Simulation summary

Calculations on NaGaTe2 [I4/mcm] with r2SCAN+rVV10 yield a √⟨u_c²⟩ of Na at 298 K of 0.187 angstrom, a 298 K rms displacement ⟨u_⊥c²⟩^(1/2) of sodium atoms of 0.234 angstrom, a √⟨u_c²⟩ of Ga at 298 K of 0.103 angstrom, a 298 K rms displacement ⟨u_⊥c²⟩^(1/2) of gallium atoms of 0.135 angstrom, a √⟨u_c²⟩ of Te at 298 K of 0.119 angstrom and a 298 K rms displacement ⟨u_⊥c²⟩^(1/2) of tellurium atoms of 0.131 angstrom.
Calculations on YBr3 [R-3] with r2SCAN+rVV10 yield a √⟨u_c²⟩ of Y at 298 K of 0.166 angstrom, a 298 K rms displacement ⟨u_⊥c²⟩^(1/2) of yttrium atoms of 0.157 angstrom, a √⟨u_c²⟩ of Br at 298 K of 0.170 angstrom and a 298 K rms displacement ⟨u_⊥c²⟩^(1/2) of bromine atoms of 0.187 angstrom.
With r2SCAN meta-GGA, we obtain for Mg2PSe [No. 160] a √⟨u_c²⟩ of Mg at 298 K of 0.106 angstrom, a 298 K rms displacement ⟨u_⊥c²⟩^(1/2) of magnesium atoms of 0.107 angstrom, a √⟨u_c²⟩ of P at 298 K of 0.093 angstrom, a 298 K rms displacement ⟨u_⊥c²⟩^(1/2) of phosphorus atoms of 0.094 angstrom, a √⟨u_c²⟩ of Se at 298 K of 0.091 angstrom and a 298 K rms displacement ⟨u_⊥c²⟩^(1/2) of selenium atoms of 0.097 angstrom.
With r2SCAN meta-GGA, we obtain for Li3Sc(BO3)2 [P21/c] an rms displacement of Li along the a axis at 298 K of 0.111 angstrom, an rms vibrational amplitude of Li in the b direction at 298 K of 0.118 angstrom, a √⟨u_c²⟩ of Li at 298 K of 0.115 angstrom, an rms displacement of Sc along the a axis at 298 K of 0.070 angstrom, an rms vibrational amplitude of Sc in the b direction at 298 K of 0.071 angstrom and a √⟨u_c²⟩ of Sc at 298 K of 0.071 angstrom.